Calculated properties

| crystal | symmetry | system | functional | remark | substitutional energy [eV] |
|---|---|---|---|---|---|
| CdNaSb | P4/nmm | Cu-for-Cd substitution (CuCd), 1 in 8 | PET-MAD-S 1.6 (machine-learned potential) | - | 0.63 |
| Cd₂GeAs₄ | Pnma | Mn-for-Cd substitution (MnCd), 1 in 8 | r²SCAN+rVV10 | - | -0.16 |
| Ti₂ZrN₃ | P3̄m1 | C-for-N substitution (CN) (site 4 of 4), 1 in 24 | HSE06 | - | 1.64 |
| Mo₄Ta₅ | P3̄m1 | vanadium-for-Ta substitution (site 3 of 3), 1 in 20 | SG4 | doubtful: it includes the strain energy of another functional's geometry | 0.20 |
| VTa₂O₆ | P4₂/mnm | Cu-for-vanadium substitution (Cu(V)), 1 in 4 | r2SCAN | not the ground state | 3.06 |
| Zr3GeO8 | I-42m | Cu substituting for Zr (4-fold site), 1 in 12 | r2SCAN | doubtful: the cell isn't fully relaxed | 12.08 |
| GeSe2 | Fdd2 | C substituting for Ge (site 1 of 2), 1 in 12 | r2SCAN | - | 3.31 |
| Mn4CrO8 | C2/m | Co substituting for Mn (site 2 of 3), 1 in 8 | HSE06 | not the ground state; doubtful: it includes the strain energy of another functional's geometry | 0.93 |
| Pb3HfZr2O9 | P3m1 | Bi substituting for Pb (site 3 of 3), 1 in 9 | SevenNet-l3i5 (machine-learned potential) | - | 0.79 |
| ZnCoBa₂N | P4/mmm | Mg-for-Co substitution (MgCo), 1 in 6 | PET-OMat-S (machine-learned potential) | - | 0.39 |
| Ir₅Hf₃B₂ | P4/mbm | Co-for-Ir substitution (CoIr) (4-fold site), 1 in 20 | HSE06 | - | 0.75 |
| Cr₃Mo₄ | Cmmm | Pb-for-Mo substitution (PbMo) (14-fold site), 1 in 16 | HSE06 | - | 1.80 |
| Al₄CoSc₂Ge₂ | I4/mmm | Si-for-Ge substitution (SiGe), 1 in 8 | r2SCAN | - | 0.18 |
| AlGa₆P₆As | R3m | In-for-Ga substitution (InGa) (site 3 of 6), 1 in 18 | r²SCAN+D4+SOC | doubtful: it includes the strain energy of another functional's geometry | 0.42 |
| HfSiO4 | I41/amd | Re substituting for Hf, 1 in 8 | r2SCAN | doubtful: it includes the strain energy of another functional's geometry | 10.53 |
| ilmenite-type magnesium metatitanate | - | Ta-for-Mg substitution (TaMg), 1 in 14 | r²SCAN+rVV10 | - | 2.78 |
| CuAg | P4mm | Li-for-Ag substitution (LiAg) (site 2 of 5), 1 in 20 | r2SCAN | - | -0.39 |
| Ga₂Mg₃Si₃N₈ | P4̄ | Al-for-Ga substitution (AlGa) (site 1 of 2), 1 in 4 | MACE-MPA-0+D3(BJ) (machine-learned potential) | - | -1.89 |
| Nb₂Cs₅S₄Cl₉ | Immm | Ti-for-Nb substitution (TiNb), 1 in 4 | r2SCAN | - | -0.38 |
| pilsenite (Bi₄Te₃) | - | Y-for-Bi substitution (YBi) (6-fold site), 1 in 16 | optB88-vdW | - | -3.12 |
| AlGa₆Sb₇ | Cm | Ge-for-Ga substitution (GeGa) (site 2 of 6), 1 in 18 | PBEsol | doubtful | 0.81 |
| InTi₂N MAX phase | - | Sn-for-Ti substitution (SnTi), 1 in 16 | HSE06 | - | 4.66 |
| A15 Nb3Al | Pm-3n | Pd substituting for Al, 1 in 16 | HSE06 | doubtful: the cell isn't fully relaxed | -0.34 |
| CrB-type niobium monoboride | - | Mg-for-Nb substitution (MgNb), 1 in 14 | OFR2 | doubtful: it includes the strain energy of another functional's geometry | 2.46 |
| SnHgAg₂Te₄ | I4̄2m | In-for-Hg substitution (InHg), 1 in 4 | LDA | doubtful: it includes the strain energy of another functional's geometry | -0.35 |
| Ti3AlC | R-3m | Re substituting for Al, 1 in 7 | SevenNet-l3i5 (machine-learned potential) | - | 0.91 |
| Rh₄YB₄ | P4₂/nmc | N-for-B substitution (NB), 1 in 16 | PBEsol | - | 1.50 |
| TaTi₃C₂N₂ | R3̄m | vanadium-for-Ta substitution, 1 in 4 | HSE06 | - | 0.47 |
| Cu3VS3Se | R3m | Sb substituting for S, 1 in 12 | r²SCAN+rVV10 | doubtful: it includes the strain energy of another functional's geometry | 2.53 |
| Nb₅Ta₃P₈ | Amm2 | Ti-for-Nb substitution (TiNb) (site 3 of 4), 1 in 10 | r²SCAN+SOC | - | -0.10 |
| AlCu₄Ca₂Ge₃ | C222 | Co-for-Cu substitution (CoCu) (site 2 of 3), 1 in 12 | MACE-MPA-0 (machine-learned potential) | - | -0.09 |
| Y₈C₃NSe₄ | R3̄m | Te-for-Se substitution (TeSe) (site 1 of 2), 1 in 8 | PET-OMat-S (machine-learned potential) | - | 1.46 |